DFT results

HSE06 hybrid DFT gives NaAlSi₃As₂ in R3m, No. 160 a calculated band gap of 0.96 eV.

HSE06 hybrid DFT predicts that ScAl6N7 in P63 has a calculated band gap of 5.26 eV.

HSE06 hybrid DFT gives Lu₇ThV₅Re₂OsB₃₂ in Pm, No. 6 a calculated band gap of 0.00 eV.

r2SCAN meta-GGA gives Ca₃BSb in Pm3̄m, No. 221 a calculated band gap of 0.00 eV.

HSE06 hybrid DFT predicts that Zn7Al2O14H14Br6F4 in P-1 has a calculated band gap of 2.80 eV.

r²SCANh predicts that Li₅Sc₄MoIr₄AuSn₅ in I4̄, No. 82 has a calculated band gap of 1.21 eV.

HSE06 hybrid DFT gives Al2O3 in Cm a calculated band gap of 5.32 eV. In the lab, Al2O3 (α, R-3c) shows a band gap of 8.8 eV (300 K).

HSE06 hybrid DFT predicts that PbBi₄Mg₂Ti₃O₁₅ in P1, No. 1 has a calculated band gap of 3.46 eV.